{"formula": "dissociation of adsorbed CH3 into adsorbed CH2 and H on Ir(211) with 8.2 preadsorbed CH3 per nm²", "case": "1.09 nm² surface supercell", "xc": "optB88-vdW//rev-vdW-DF2", "remark": "the same calculation in rev-vdW-DF2 missed its lab check on clean surfaces' barriers; the barrier may be too high, as the path starts above the reactants' lowest state", "activation barrier from the adsorbed reactant [eV]": 0.64, "energy of the transition state less that on the clean surface, both relative to the gas [eV]": 1.67}
{"formula": "reaction Ni(CH2CHCH2)(Cp)* → Ni(CH2CCH2)(Cp)* + H* on Ni-terminated δ-Ni2Si(100) (axes b < a < c)", "xc": "r2SCAN+rVV10//rev-vdW-DF2", "remark": "the same calculation in rev-vdW-DF2 missed its lab check; an adsorbate's ring lies on the surface, and has nearly left its metal; the barrier may be too low, as DFT didn't follow the whole path; DFT didn't follow the whole path", "activation barrier from the adsorbed reactant [eV]": 1.52}
{"formula": "surface reaction SiHCl3* → SiHCl2* + Cl* on silicon-terminated tetragonal MoSi2(112) precovered with 2.4 (CH3)3CN/nm²", "case": "1.65 nm² surface supercell", "xc": "r2SCAN+rVV10//rev-vdW-DF2", "remark": "the same calculation in rev-vdW-DF2 missed its lab check on clean surfaces' barriers; the barrier may be too low, as DFT didn't follow the whole path", "activation barrier from the adsorbed reactant [eV]": 1.55, "energy of the transition state relative to the gas-phase reactant [eV]": 1.19}
{"formula": "loss of one H atom from adsorbed AlH(CH3)Cl to the Al/Ru-terminated RuAl(110) surface, leaving Al(CH3)Cl* and H*", "xc": "rev-vdW-DF2", "remark": "this method missed its lab check", "activation barrier from the adsorbed reactant [eV]": 0.04, "energy of the transition state relative to the gas-phase reactant [eV]": -2.88}